Task: estimate the r2SCAN meta-GGA result for Ni<sub>3</sub>BeSi<sub>2</sub> [Pnma].
Answer: total magnetic moment per atom 0.00 μB/atom